## LiNbIrIn in F-43m
r²SCAN results
density of states effective mass for electrons: 0.86 m₀
Nc at 300 K: 2e+19 cm⁻³
energy distance from the lowest conduction band to the next: 0.70 eV
effective mass (holes): 0.31 m₀
mh* (DOS): 1.0 m₀
valence-band effective DOS at 300 K: 2.6e+19 cm⁻³